Computed values

Task: estimate the HSE06 result for an InPSr(100) slab (space group Pnma, No. 62) (d_slab = 3.7 Å) (remark: doubtful: this k-mesh is coarse for a metal).
Answer: ionisation energy 3.79 eV

Q: What does HSEsol give for a HfMgO3(10-11) slab (space group R-3, No. 148) (d_slab = 4.4 Å)?
A: The ionisation energy is 6.58 eV.

Q: What does PBEsol give for a (11-20)-oriented film of AsISr2 (approximately 9 Å thick, indexed in the ordered unit cell, with Sb on the outermost As sites)?
A: The ionisation energy is 3.76 eV.

Task: estimate the optB86b-vdW result for a FrSnTe3(001) slab (space group P-1, No. 2) (d_slab = 7.1 Å).
Answer: ionisation energy 3.71 eV

Task: estimate the PBEsol result for the (10-10) surface of BaTlSb (space group P63mc) (4.2 Å film).
Answer: ionisation energy 3.62 eV

Task: estimate the HSE06 result for the (100) surface of Mg3S2Se (space group Immm) (7.4 Å film).
Answer: ionisation energy 5.80 eV

Q: What does r2SCAN give for a zircon-type BiO4V(100) slab (d_slab = 11.0 Å)?
A: The ionisation energy is 7.66 eV.

Q: What does HLE17 give for a sheet of PtSnMoS6 (space group P312) (2 layers) (remark: doubtful: the cells may differ in a second way, such as a distortion that only some of them made, so their differences needn't come from the stated change)?
A: The ionisation energy is 7.23 eV.